Calculated properties

We ran PBEsol on In substituting for Al (12-fold site) in UFe4Al8 in C2/m (1 in 16) and found that its cell parameter a is 10.01 Å, its unit-cell edge length b is 8.633 Å, its cell parameter along the c axis is 4.971 Å, its average distance from the dopant site to its 12 nearest neighbors is 2.786 Å and its lattice volume change on a per-atom basis is 2.053 %.
We ran PBEsol on the neutral V_{Np} defect in NpOS in P4/nmm, no. 129 (24-atom cell, μi = μi(pure element)) (remark: doubtful) and found that its energy of formation is 5.85 eV.